First-principles data

## Zn2Ge2P3Sb [C2], on the lattice of Zn2Ge2P3As
DFT (LDA) results
theoretical minimum direct band gap: 0.670 eV